First-principles data

When a polar o-phase (Pca21) ZrO2 (101) film with 8 layers of metal ions and vacuum on both sides (polar axis c, at +3% biaxial strain, with 1 × (OH⁻ added on the positive face and H⁺ added on the negative face) per 39 Å² cell) is calculated with HSE06 on r2SCAN+rVV10 geometries (remark: not checked against measurements; sensitive to the arrangement of H; the k-mesh can miss a band edge), the ionisation energy (polarization's positive face) is 7.80 eV, the ionisation energy (polarization's negative face) is 6.02 eV, the electron affinity (polarization's positive face) is 3.36 eV, the electron affinity (polarization's negative face) is 1.59 eV and the computed band gap (counting any surface states) is 4.4 eV.
When V_Pt–V_Si complex in tetragonal Pt2Si in No. 139 is calculated with r²SCAN (remark: this method missed its lab check on diffusion in compounds), the effective formation energy (stoichiometric crystal at 300 °C) is 2.31 eV.
We ran r2SCAN with a full core hole on an O atom (neighbours Ga at 1.84 Å (which has 4 O), In at 2.21 Å (6 O), In at 2.36 Å (5 O)) in amorphous indium gallium zinc oxide with an atomic ratio of In:Ga:Zn = 5:1:6 (defect-free, quenched sample 3, 1 eV broadening, energy scale calibrated to ZnO's measured peak) (remark: such values missed their lab check; a learned potential made the glass) and found that its onset of the O K-edge absorption (where the cross-section reaches 0.25 Mb) is 531.52 eV, its centroid of the O K-edge absorption (over 528 to 548 eV) is 538.05 eV, its peak energy of the O K-edge absorption (1st of 4 peaks) is 532.9 eV, its peak energy of the O K-edge absorption (2nd of 4 peaks) is 535.5 eV, its peak energy of the O K-edge absorption (3rd of 4 peaks) is 536.9 eV and its peak energy of the O K-edge absorption (4th of 4 peaks) is 540.2 eV.
We ran ωB97M-V//ωB97X-D3(BJ) on gaseous SnHEt3 (name: triethylhydridotin) (remark: not checked against measurements; the ion is at best metastable) and found that its adiabatic electron affinity is -0.69 eV and its anion vertical detachment energy is 0.74 eV.
When the 180° domain wall parallel to (10-10) in BN (wurtzite, P6_3mc) (the zigzag inversion boundary IDB*) is calculated with r2SCAN+rVV10 (remark: not checked against measurements; small changes of the gap are unreliable), the computed band gap (of a single domain, on the supercell's k-mesh) is 5.9 eV, the computed band gap (with the walls, on the supercell's k-mesh) is 5.8 eV, the valence band edge relative to a single domain's is 0.00 eV and the conduction band edge relative to a single domain's is -0.07 eV.
We ran r2SCAN+rVV10//PBE0-D3(BJ) on the gas-phase reaction Al(N(CH3)2)2(iPr-amd) → AlH(N(CH3)2)(iPr-amd) + CH3NCH2 (iPr-amd: N,N'-diisopropylacetamidinate) (remark: not checked against measurements) and found that its reaction enthalpy at 298 K is 172.0 kJ/mol.
When 3C-SiC (space group F-43m) doped with 1.8×10²¹ cm⁻³ Te occupying 3.7% of the Si sites (periodic array of neutral dopants, at the undoped r2SCAN lattice, site symmetry -43m, no spin-orbit coupling) is calculated with r²SCAN (remark: the same calculation in HSE06 missed its lab check; another form is close in energy, and other methods may prefer it), the computed change in the band gap on doping (between the host-like band edges) is -0.134 eV.
When gaseous CH3CHF (name: 1-fluoroethyl radical) is calculated with PBE0-D3(BJ)//ωB97X-D3(BJ) (remark: not checked against measurements), the vertical ionization energy is 8.62 eV and the anion vertical detachment energy is 0.71 eV.